Task: estimate the HSE result for C on Al's site next to N on O's site in alpha-Al2O3 (space group R-3c) (charge -1, spin 1/2, about C1 symmetry, nucleus: Al with 6 O at 1.75 to 2.13 Å, 3.12 Å from the atom with the most spin) (remark: this charge is never the stable one; the isotropic part lacks core polarization).
Answer: ²⁷Al isotropic hyperfine coupling constant 18.6 MHz and b(²⁷Al) = (A∥ − A_iso)/2 1.43 MHz